{"formula": "Nb2Re2S7Te", "sg": "Pm, monoclinic", "xc": "rVV10", "CBM effective mass [m_0]": 1.56}
{"formula": "HPS5Zn2", "sg": "P-1, triclinic", "xc": "mBJ", "CBM effective mass [m_0]": 1.51}
{"formula": "HInS", "sg": "Pm, monoclinic", "case": "-1% axial strain in the [001] direction", "xc": "HSE06+D3", "CBM effective mass [m_0]": 0.32}
{"formula": "Ga3N8Y5", "sg": "C222, orthorhombic", "xc": "LDA", "remark": "doubtful", "CBM effective mass [m_0]": 0.35}
{"formula": "AsBrTe", "sg": "C2/m, monoclinic", "xc": "r2SCAN+D3(BJ)", "CBM effective mass [m_0]": 0.25}
{"formula": "As2CsMg3PZn", "sg": "Pmm2, orthorhombic", "case": "(010) biaxial strain, ε = -1%", "xc": "r2SCAN+rVV10", "CBM effective mass [m_0]": 0.32}
{"formula": "CaO6SrZr2", "sg": "I-42m, tetragonal", "xc": "r²SCAN", "CBM effective mass [m_0]": 0.88}
{"formula": "MoO6W", "case": "two-dimensional structure, both in-plane lattice constants changed by +0.8%", "xc": "TASK", "CBM effective mass [m_0]": 0.64}
{"formula": "Cd4STe3", "sg": "P-43m, cubic", "case": "at the lattice parameters of Hg4STe3", "xc": "LDA", "CBM effective mass [m_0]": 0.05}
{"formula": "BiScTe3", "sg": "R3m, rhombohedral", "xc": "PBEsol", "remark": "doubtful", "CBM effective mass [m_0]": 0.46}
{"formula": "C6H9N3S2", "sg": "P21, monoclinic", "case": "(001) biaxial strain, ε = -1.5%", "xc": "OFR2", "CBM effective mass [m_0]": 2.03}
{"formula": "BrOSb", "sg": "P4/nmm, tetragonal", "case": "(001) biaxial strain, ε = +1.5%", "xc": "HSE12", "CBM effective mass [m_0]": 0.35}
{"formula": "CTe2", "sg": "P42/mnm", "case": "at 0.5 GPa", "xc": "r2SCAN+D3(BJ)", "CBM effective mass [m_0]": 0.57}
{"formula": "O2S", "sg": "Aea2, orthorhombic", "case": "P = 0.5 GPa", "xc": "HSE06+D3", "CBM effective mass [m_0]": 2.48}
{"formula": "AuI4Li3", "sg": "Amm2, orthorhombic", "xc": "rev-vdW-DF2", "CBM effective mass [m_0]": 0.24}
{"formula": "CSe2", "sg": "Cmce, orthorhombic", "case": "P = 3 GPa", "xc": "HSE06+D3(BJ)", "CBM effective mass [m_0]": 0.68}